compound & case & theory & remark & result \\
\hline
a-In–Ga–Zn–O with cation ratio In:Ga:Zn = 3:1:2 & 96 O atoms, undefected host, quenched structure no. 7 & LAK on r²SCAN geometries & such values missed their lab check; a learned potential made the glass & mean size of the quadrupole coupling C_Q of ¹⁷O (over all) 2.88 MHz; mean size of the quadrupole coupling C_Q of ¹⁷O (over the 29 bonded to 3 metals) 3.95 MHz; mean size of the quadrupole coupling C_Q of ¹⁷O (over the 67 bonded to 4 metals) 2.41 MHz \\
amorphous InZnO_x (In/Zn = 1/1) & 90 O atoms, undefected host, quenched structure no. 2 & r²SCAN with semicore states & such values missed their lab check; a learned potential made the glass & mean size of the quadrupole coupling C_Q of ¹⁷O (over all) 2.66 MHz; mean size of the quadrupole coupling C_Q of ¹⁷O (over the 15 bonded to 3 metals) 4.56 MHz; mean size of the quadrupole coupling C_Q of ¹⁷O (over the 75 bonded to 4 metals) 2.28 MHz \\
InGaZnO$_4$ in a low-density amorphous state at 4.75 g/cm³ & 96 O atoms, undefected host, quenched structure no. 6 & DFT-r2SCAN & such values missed their lab check; a learned potential made the glass & mean size of the quadrupole coupling C_Q of ¹⁷O (over all) 4.32 MHz; mean size of the quadrupole coupling C_Q of ¹⁷O (over the 70 bonded to 3 metals) 4.96 MHz; mean size of the quadrupole coupling C_Q of ¹⁷O (over the 26 bonded to 4 metals) 2.57 MHz \\
a-In–Ga–Zn–O with cation ratio In:Ga:Zn = 1:4:1 & 102 O atoms, undefected host, quenched structure no. 1 & r²SCAN with semicore states & such values missed their lab check; a learned potential made the glass & mean size of the quadrupole coupling C_Q of ¹⁷O (over all) 4.53 MHz; mean size of the quadrupole coupling C_Q of ¹⁷O (over the 79 bonded to 3 metals) 5.03 MHz; mean size of the quadrupole coupling C_Q of ¹⁷O (over the 23 bonded to 4 metals) 2.79 MHz \\
amorphous In-Ga-Zn oxide (In:Ga:Zn = 2:2:1) & 98 O atoms, defect-free, quenched sample 8 & DFT-r2SCAN & such values missed their lab check; a learned potential made the glass & mean size of the quadrupole coupling C_Q of ¹⁷O (over all) 4.04 MHz; mean size of the quadrupole coupling C_Q of ¹⁷O (over the 61 bonded to 3 metals) 4.93 MHz; mean size of the quadrupole coupling C_Q of ¹⁷O (over the 37 bonded to 4 metals) 2.58 MHz \\
a-In–Ga–Zn–O with cation ratio In:Ga:Zn = 2:1:1 & 99 O atoms, undefected host, quenched structure no. 1 & DFT-r2SCAN & such values missed their lab check; a learned potential made the glass & mean size of the quadrupole coupling C_Q of ¹⁷O (over all) 3.57 MHz; mean size of the quadrupole coupling C_Q of ¹⁷O (over the 51 bonded to 3 metals) 4.46 MHz; mean size of the quadrupole coupling C_Q of ¹⁷O (over the 48 bonded to 4 metals) 2.62 MHz \\
a-In–Ga–Zn–O with cation ratio In:Ga:Zn = 5:1:3 & 96 O atoms, undefected host, quenched structure no. 3 & r²SCAN with semicore states & such values missed their lab check; a learned potential made the glass & mean size of the quadrupole coupling C_Q of ¹⁷O (over all) 2.91 MHz; mean size of the quadrupole coupling C_Q of ¹⁷O (over the 31 bonded to 3 metals) 4.28 MHz; mean size of the quadrupole coupling C_Q of ¹⁷O (over the 65 bonded to 4 metals) 2.25 MHz \\
amorphous In-Ga-Zn oxide (In:Ga:Zn = 4:2:3) & 96 O atoms, defect-free, quenched sample 5 & DFT-r2SCAN & such values missed their lab check; a learned potential made the glass & mean size of the quadrupole coupling C_Q of ¹⁷O (over all) 3.37 MHz; mean size of the quadrupole coupling C_Q of ¹⁷O (over the 42 bonded to 3 metals) 4.58 MHz; mean size of the quadrupole coupling C_Q of ¹⁷O (over the 53 bonded to 4 metals) 2.43 MHz \\
amorphous In-Ga-Zn oxide (In:Ga:Zn = 5:1:6) & 90 O atoms, defect-free, quenched sample 2 & LAK on r²SCAN geometries & such values missed their lab check; a learned potential made the glass & mean size of the quadrupole coupling C_Q of ¹⁷O (over all) 2.49 MHz; mean size of the quadrupole coupling C_Q of ¹⁷O (over the 21 bonded to 3 metals) 3.44 MHz; mean size of the quadrupole coupling C_Q of ¹⁷O (over the 69 bonded to 4 metals) 2.20 MHz \\
amorphous InZnO_x (In/Zn = 2/1) & 96 O atoms, undefected host, quenched structure no. 2 & r²SCAN with semicore states & such values missed their lab check; a learned potential made the glass & mean size of the quadrupole coupling C_Q of ¹⁷O (over all) 2.64 MHz; mean size of the quadrupole coupling C_Q of ¹⁷O (over the 20 bonded to 3 metals) 4.17 MHz; mean size of the quadrupole coupling C_Q of ¹⁷O (over the 75 bonded to 4 metals) 2.23 MHz \\
amorphous In-Ga-Zn oxide (In:Ga:Zn = 1:1:4) & 84 O atoms, defect-free, quenched sample 1 & r²SCAN with semicore states & such values missed their lab check; a learned potential made the glass & mean size of the quadrupole coupling C_Q of ¹⁷O (over all) 3.10 MHz; mean size of the quadrupole coupling C_Q of ¹⁷O (over the 26 bonded to 3 metals) 4.53 MHz; mean size of the quadrupole coupling C_Q of ¹⁷O (over the 58 bonded to 4 metals) 2.46 MHz \\
amorphous In-Ga-Zn oxide (In:Ga:Zn = 1:3:6) & 84 O atoms, defect-free, quenched sample 2 & DFT-r2SCAN & such values missed their lab check; a learned potential made the glass & mean size of the quadrupole coupling C_Q of ¹⁷O (over all) 3.25 MHz; mean size of the quadrupole coupling C_Q of ¹⁷O (over the 31 bonded to 3 metals) 4.53 MHz; mean size of the quadrupole coupling C_Q of ¹⁷O (over the 52 bonded to 4 metals) 2.49 MHz \\